Simulation summary

According to transition-state theory on RPBE with r2SCAN+rVV10's prefactor, a Cr monomer on Pt(111) (remark: the same calculation in r2SCAN+rVV10 missed its lab check on barriers; only a scale, as the barrier is under 3 kT) has an adatom hop rate per path along the easy diffusion direction at 250 °C of 1.4e+11 s⁻¹ and an adatom hop rate per path along the easy diffusion direction at 400 °C of 2.6e+11 s⁻¹.

According to transition-state theory on PBEsol, a single Au adatom on Rh(111) under 3% of biaxial tension (remark: not checked against measurements; only a scale, as the barrier is under 3 kT) has an adatom hop rate per path along the easy diffusion direction at 400 °C of 9.4e+10 s⁻¹.

According to transition-state theory on HSE06//r2SCAN+rVV10 with r2SCAN+rVV10's prefactor, a single Ga adatom on clean AlN(10-10) (remark: the same calculation in r2SCAN+rVV10 missed its lab check on barriers) has an adatom hop rate per path along the easy diffusion direction at 25 °C of 1.6e+08 s⁻¹, an adatom hop rate per path along the easy diffusion direction at 100 °C of 1.1e+09 s⁻¹, an adatom hop rate per path along the easy diffusion direction at 250 °C of 9.4e+09 s⁻¹ and an adatom hop rate per path along the easy diffusion direction at 400 °C of 3.1e+10 s⁻¹.

According to transition-state theory on r2SCAN+rVV10, the W adatom on pseudomorphic 2 ML Mo/Ru(0001) (remark: not checked against measurements; the search for paths was incomplete; a lower route may have been missed; the adatom is partly embedded, or the surface buckles under it; the added element's arrangement is assumed; the prefactor is assumed, and may be tenfold off) has an adatom hop rate per path along the easy diffusion direction at 25 °C of 29000 s⁻¹, an adatom hop rate per path along the easy diffusion direction at 100 °C of 1.7e+06 s⁻¹, an adatom hop rate per path along the easy diffusion direction at 250 °C of 1.9e+08 s⁻¹ and an adatom hop rate per path along the easy diffusion direction at 400 °C of 2.9e+09 s⁻¹.

According to transition-state theory on r2SCAN+rVV10 with PBEsol's prefactor, a Mo monomer on Ti(0001) (remark: this method missed its lab check on barriers; functionals disagree on its spin; only a scale, as the barrier is under 3 kT) has an adatom hop rate per path along the easy diffusion direction at 25 °C of 2.5e+11 s⁻¹.

According to transition-state theory on r2SCAN+rVV10, a Cr monomer on Al(111) (remark: this method missed its lab check on barriers; only a scale, as the barrier is under 3 kT) has an adatom hop rate per path along the easy diffusion direction at 25 °C of 7.4e+11 s⁻¹, an adatom hop rate per path along the easy diffusion direction at 100 °C of 9.2e+11 s⁻¹, an adatom hop rate per path along the easy diffusion direction at 250 °C of 1.2e+12 s⁻¹ and an adatom hop rate per path along the easy diffusion direction at 400 °C of 1.4e+12 s⁻¹.

According to transition-state theory on PBEsol, a single Sb adatom on clean MgO(100) (remark: the same calculation in r2SCAN+rVV10 missed its lab check on barriers; assumes that the spin changes freely along the path; the prefactor is assumed, and may be tenfold off) has an adatom hop rate per path along the easy diffusion direction at 25 °C of 7100 s⁻¹, an adatom hop rate per path along the easy diffusion direction at 100 °C of 560000 s⁻¹, an adatom hop rate per path along the easy diffusion direction at 250 °C of 8.7e+07 s⁻¹ and an adatom hop rate per path along the easy diffusion direction at 400 °C of 1.5e+09 s⁻¹.

At the transition-state theory on r2SCAN+rVV10 level, a Bi monomer on Cu(110) (remark: this method missed its lab check on barriers) shows an adatom hop rate per path along the easy diffusion direction at 25 °C of 1.9e+07 s⁻¹, an adatom hop rate per path along the easy diffusion direction at 100 °C of 1.7e+08 s⁻¹, an adatom hop rate per path along the easy diffusion direction at 250 °C of 2.2e+09 s⁻¹ and an adatom hop rate per path along the easy diffusion direction at 400 °C of 9e+09 s⁻¹.

At the transition-state theory on r2SCAN+rVV10 level, the Ir monomer on monolayer MoSe$_{2}$ (remark: this method missed its lab check on barriers) shows an adatom hop rate per path along the easy diffusion direction at 25 °C of 1.1e-07 s⁻¹, an adatom hop rate per path along the easy diffusion direction at 100 °C of 0.0011 s⁻¹, an adatom hop rate per path along the easy diffusion direction at 250 °C of 39 s⁻¹ and an adatom hop rate per path along the easy diffusion direction at 400 °C of 13000 s⁻¹.

According to transition-state theory on r2SCAN+rVV10, a single Sn adatom on monolayer 1T-PtSe2 (remark: this method missed its lab check on barriers; relaxed in another spin state, of nearly the same energy; may depend on the cell and k-mesh; only a scale, as the barrier is under 3 kT) has an adatom hop rate per path along the easy diffusion direction at 100 °C of 1.2e+11 s⁻¹, an adatom hop rate per path along the easy diffusion direction at 250 °C of 2.7e+11 s⁻¹ and an adatom hop rate per path along the easy diffusion direction at 400 °C of 4.1e+11 s⁻¹.

At the transition-state theory on PBEsol with r2SCAN+rVV10's prefactor level, an Ag monomer on Zn(0001) (remark: the same calculation in r2SCAN+rVV10 missed its lab check on barriers; only a scale, as the barrier is under 3 kT) shows an adatom hop rate per path along the easy diffusion direction at 25 °C of 1.4e+11 s⁻¹, an adatom hop rate per path along the easy diffusion direction at 100 °C of 2.2e+11 s⁻¹, an adatom hop rate per path along the easy diffusion direction at 250 °C of 3.5e+11 s⁻¹ and an adatom hop rate per path along the easy diffusion direction at 400 °C of 4.6e+11 s⁻¹.

According to transition-state theory on rev-vdW-DF2 with r2SCAN+rVV10's prefactor, a single Na adatom on monolayer 1T-ZrS2 (remark: the same calculation in r2SCAN+rVV10 missed its lab check on barriers; only a scale, as the barrier is under 3 kT) has an adatom hop rate per path along the easy diffusion direction at 250 °C of 1.7e+11 s⁻¹ and an adatom hop rate per path along the easy diffusion direction at 400 °C of 3.2e+11 s⁻¹.

According to transition-state theory on PBEsol with r2SCAN+rVV10's prefactor, one Ni adatom on the Mo(110) surface biaxially compressed by 1.5% (remark: not checked against measurements) has an adatom hop rate per path along the easy diffusion direction at 25 °C of 55000 s⁻¹, an adatom hop rate per path along the easy diffusion direction at 100 °C of 1.7e+06 s⁻¹, an adatom hop rate per path along the easy diffusion direction at 250 °C of 8.8e+07 s⁻¹ and an adatom hop rate per path along the easy diffusion direction at 400 °C of 7.8e+08 s⁻¹.

According to transition-state theory on r2SCAN+rVV10, a Bi monomer on Ag(100) (remark: this method missed its lab check on barriers) has an adatom hop rate per path along the easy diffusion direction at 25 °C of 10 s⁻¹, an adatom hop rate per path along the easy diffusion direction at 100 °C of 1800 s⁻¹, an adatom hop rate per path along the easy diffusion direction at 250 °C of 680000 s⁻¹ and an adatom hop rate per path along the easy diffusion direction at 400 °C of 1.8e+07 s⁻¹.

According to transition-state theory on RPBE with rev-vdW-DF2's prefactor, an isolated Zr atom adsorbed on the bare Ta termination of θ-TaN(0001) (remark: the same calculation in r2SCAN+rVV10 missed its lab check on barriers) has an adatom hop rate per path along the easy diffusion direction at 25 °C of 7.7e+08 s⁻¹, an adatom hop rate per path along the easy diffusion direction at 100 °C of 3.8e+09 s⁻¹, an adatom hop rate per path along the easy diffusion direction at 250 °C of 2.3e+10 s⁻¹ and an adatom hop rate per path along the easy diffusion direction at 400 °C of 6.2e+10 s⁻¹.

At the transition-state theory on r2SCAN+rVV10 with RPBE's prefactor level, an isolated Ni adatom on Ni(111) biaxially compressed by 3% (remark: not checked against measurements) shows an adatom hop rate per path along the easy diffusion direction at 25 °C of 5e+10 s⁻¹ and an adatom hop rate per path along the easy diffusion direction at 100 °C of 1.1e+11 s⁻¹.

According to transition-state theory on RPBE with r2SCAN+rVV10's prefactor, a single Co adatom on two layers of pseudomorphic Pt on Ir(111) (remark: not checked against measurements; the added element's arrangement is assumed) has an adatom hop rate per path along the easy diffusion direction at 25 °C of 4e+09 s⁻¹, an adatom hop rate per path along the easy diffusion direction at 100 °C of 1.4e+10 s⁻¹ and an adatom hop rate per path along the easy diffusion direction at 250 °C of 6.1e+10 s⁻¹.

According to transition-state theory on rev-vdW-DF2 with r2SCAN+rVV10's prefactor, a single Sb adatom on bare β-Si3N4(0001) (remark: the same calculation in r2SCAN+rVV10 missed its lab check on barriers; the surface is metastable, as it has a lower form) has an adatom hop rate per path along the easy diffusion direction at 25 °C of 1.4e-11 s⁻¹, an adatom hop rate per path along the easy diffusion direction at 100 °C of 7.9e-07 s⁻¹, an adatom hop rate per path along the easy diffusion direction at 250 °C of 0.21 s⁻¹ and an adatom hop rate per path along the easy diffusion direction at 400 °C of 210 s⁻¹.

At the transition-state theory on rev-vdW-DF2 level, a single Zn adatom on clean RuAl(110) (remark: the same calculation in r2SCAN+rVV10 missed its lab check on barriers) shows an adatom hop rate per path along the easy diffusion direction at 25 °C of 4.8e+07 s⁻¹, an adatom hop rate per path along the easy diffusion direction at 100 °C of 4.9e+08 s⁻¹, an adatom hop rate per path along the easy diffusion direction at 250 °C of 7e+09 s⁻¹ and an adatom hop rate per path along the easy diffusion direction at 400 °C of 3e+10 s⁻¹.

At the transition-state theory on RPBE with r2SCAN+rVV10's prefactor level, an Au monomer on Os(0001) (remark: the same calculation in r2SCAN+rVV10 missed its lab check on barriers) shows an adatom hop rate per path along the easy diffusion direction at 25 °C of 1.9e+10 s⁻¹ and an adatom hop rate per path along the easy diffusion direction at 100 °C of 4.3e+10 s⁻¹.

At the transition-state theory on PBEsol level, a Cl monomer on W(211) (remark: the same calculation in r2SCAN+rVV10 missed its lab check on barriers) shows an adatom hop rate per path along the easy diffusion direction at 25 °C of 21000 s⁻¹, an adatom hop rate per path along the easy diffusion direction at 100 °C of 1e+06 s⁻¹, an adatom hop rate per path along the easy diffusion direction at 250 °C of 8.5e+07 s⁻¹ and an adatom hop rate per path along the easy diffusion direction at 400 °C of 9.9e+08 s⁻¹.

At the transition-state theory on rev-vdW-DF2 with r2SCAN+rVV10's prefactor level, a single Ga atom adsorbed on monolayer 1T-HfS$_{2}$ (remark: the same calculation in r2SCAN+rVV10 missed its lab check on barriers) shows an adatom hop rate per path along the easy diffusion direction at 25 °C of 1.9e+10 s⁻¹ and an adatom hop rate per path along the easy diffusion direction at 100 °C of 4.7e+10 s⁻¹.

At the transition-state theory on rev-vdW-DF2 with r2SCAN+rVV10's prefactor level, the Al monomer on monolayer WSe$_{2}$ (remark: the same calculation in r2SCAN+rVV10 missed its lab check on barriers; the program warned about an electronic state) shows an adatom hop rate per path along the easy diffusion direction at 25 °C of 4.9e+09 s⁻¹, an adatom hop rate per path along the easy diffusion direction at 100 °C of 1.9e+10 s⁻¹ and an adatom hop rate per path along the easy diffusion direction at 250 °C of 8.6e+10 s⁻¹.

According to transition-state theory on HSE06//r2SCAN+rVV10 with r2SCAN+rVV10's prefactor, a single Cu adatom on monolayer WS2 (remark: the same calculation in r2SCAN+rVV10 missed its lab check on barriers; only a scale, as the barrier is under 3 kT) has an adatom hop rate per path along the easy diffusion direction at 250 °C of 4.2e+11 s⁻¹ and an adatom hop rate per path along the easy diffusion direction at 400 °C of 7.2e+11 s⁻¹.